Compound; Space group; Method; Result
Ba2Mn2S5; P4/mmm; DFT-r2SCAN; "average net Bader charge per Ba atom 1.52 e; average net Bader charge per Mn atom 1.28 e; average net Bader charge per S atom -1.12 e"
Ti3O(PO4)3; P21/m; r2SCAN+U; "average net Bader charge per Ti atom 2.34 e; average net Bader charge per P atom 3.90 e; average net Bader charge per O atom -1.44 e"
V4C; I41/amd; DFT-r2SCAN; "average net Bader charge per V atom 0.50 e; average net Bader charge per C atom -1.98 e"
VFe3Co; P21/m; DFT-r2SCAN; "average net Bader charge per V atom 0.85 e; average net Bader charge per Fe atom -0.17 e; average net Bader charge per Co atom -0.34 e"
La2Ni3AuSn4; P-4m2; DFT-r2SCAN; "average net Bader charge per La atom 1.54 e; average net Bader charge per Ni atom -0.57 e; average net Bader charge per Au atom -1.04 e; average net Bader charge per Sn atom -0.08 e"
V6Mo5Sb; Immm; DFT-r2SCAN; "average net Bader charge per V atom 0.67 e; average net Bader charge per Mo atom -0.60 e; average net Bader charge per Sb atom -1.01 e"
dittmarite-type KNiPO4·H2O; -; r2SCAN+U; "average net Bader charge per K atom 0.88 e; average net Bader charge per Ni atom 1.39 e; average net Bader charge per H atom 0.63 e; average net Bader charge per P atom 3.85 e; average net Bader charge per O atom -1.48 e"
Ca2Ag3Ga4Al; P-4m2; DFT-r2SCAN; "average net Bader charge per Ca atom 1.42 e; average net Bader charge per Ag atom -0.77 e; average net Bader charge per Ga atom -0.38 e; average net Bader charge per Al atom 1.02 e"
Sc2CoB6; Pbam; DFT-r2SCAN; "average net Bader charge per Sc atom 1.65 e; average net Bader charge per Co atom 0.26 e; average net Bader charge per B atom -0.59 e"
C9H10N2OS; P21; r2SCAN+rVV10; "average net Bader charge per C atom 0.14 e; average net Bader charge per H atom 0.10 e; average net Bader charge per O atom -1.36 e; average net Bader charge per N atom -1.32 e; average net Bader charge per S atom 1.66 e"
Ba2CrTiO6; I4/mmm; r2SCAN+U; "average net Bader charge per Ba atom 1.57 e; average net Bader charge per Cr atom 2.07 e; average net Bader charge per Ti atom 2.34 e; average net Bader charge per O atom -1.26 e"
La2O2Te; I4/mmm; DFT-r2SCAN; "average net Bader charge per La atom 2.02 e; average net Bader charge per O atom -1.36 e; average net Bader charge per Te atom -1.33 e"